First-principles data

tetragonal AlInP2(100) [zincblende (110)] on top of rhombohedral CdCN2(01-12), coincidence cell 3
functional: r²SCAN+rVV10 with HSE06 band edges
valence band lineup (AlInP2 measured from CdCN2): 1.04 eV
conduction band lineup (AlInP2 measured from CdCN2): -0.375 eV

P42/nmc HfO2(100) on R-3 MgTiO3(10-14)
functional: r²SCAN+rVV10 with HSE06 band edges
valence band lineup (HfO2 measured from MgTiO3): 0.748 eV
conduction band lineup (HfO2 measured from MgTiO3): 1.79 eV

orthorhombic SrZnO2(001) on top of tetragonal La2Pd2O5(100)
functional: r²SCAN+rVV10 with HSE06 band edges
valence band lineup (SrZnO2 measured from La2Pd2O5): -0.793 eV
conduction band lineup (SrZnO2 measured from La2Pd2O5): 0.201 eV

rhombohedral MoS2(0001) on top of orthorhombic CaB2O4(001)
functional: r²SCAN+rVV10 with HSE06 band edges
valence band lineup (MoS2 measured from CaB2O4): 1.42 eV
conduction band lineup (MoS2 measured from CaB2O4): -4.39 eV